DFT results

* Ti₃AlRbO₈ (space group Cm, No. 8): HSE06 calculated E_g (direct) 4.28 eV, calculated band-gap energy (incl. SOC) 4.26 eV
* As₂SeS₂ (space group R3̄m, No. 166): HSE06 calculated E_g (direct) 1.32 eV, calculated band-gap energy (incl. SOC) 1.14 eV; vs measured: As2SeS2 (amorphous): optical gap = 2.1 eV
* Ti₃CuLa₂Sr₂O₁₂ (space group P4/mmm, No. 123): HSE06 calculated E_g (direct) 2.20 eV
* freieslebenite PbAgSbS₃: r2SCAN calculated E_g (direct) 1.00 eV, calculated band-gap energy (incl. SOC) 0.70 eV; vs measured: band gap = 1.5 eV (freieslebenite)
* gallium selenate (space group R3̄, No. 148): HSE06 calculated E_g (direct) 4.93 eV, calculated band-gap energy (incl. SOC) 4.92 eV
* SnAgBr₃ (space group P2₁/m, No. 11): HSE06 calculated E_g (direct) 3.42 eV, calculated band-gap energy (incl. SOC) 3.02 eV, calculated smallest same-k valence-to-conduction gap with SOC 3.31 eV
* SrTl₂CsCl₅ (space group Immm, No. 71): HSE06 calculated E_g (direct) 5.09 eV, calculated band-gap energy (incl. SOC) 4.71 eV, calculated smallest same-k valence-to-conduction gap with SOC 4.71 eV
* AuK₂H (space group Cmcm, No. 63): r²SCAN+rVV10 calculated E_g (direct) 0.56 eV, calculated band-gap energy (incl. SOC) 0.61 eV
* Cr₂GaKO₈ (space group P3̄, No. 147): HSE06 calculated E_g (direct) 4.04 eV, calculated band-gap energy (incl. SOC) 3.88 eV
* AgErFr₂Br₆ (space group Fm3̄m, No. 225): HSE06 (remark: 4f levels left out) calculated E_g (direct) 4.93 eV, calculated band-gap energy (incl. SOC) 4.36 eV, calculated smallest same-k valence-to-conduction gap with SOC 4.84 eV
* K4CoMo4O15 (space group P-1): HSE06 calculated E_g (direct) 4.20 eV
* C₃₀H₄₀S₂ (space group P1̄, No. 2): HSE06 calculated E_g (direct) 3.65 eV, calculated band-gap energy (incl. SOC) 3.47 eV
* Bi₆VO₁₆P₂ (space group C2, No. 5): HSE06 calculated E_g (direct) 3.67 eV, calculated band-gap energy (incl. SOC) 3.49 eV
* C₁₀H₁₃NO₅Rh (space group P1̄, No. 2): HSE06 calculated E_g (direct) 3.77 eV, calculated band-gap energy (incl. SOC) 3.68 eV
* CaAl2SiN4 (space group Pmn21): HSE06 calculated E_g (direct) 4.65 eV, calculated band-gap energy (incl. SOC) 4.54 eV
* WCs₃Cl₂F₆ (space group C2/m, No. 12): HSE06 calculated E_g (direct) 2.23 eV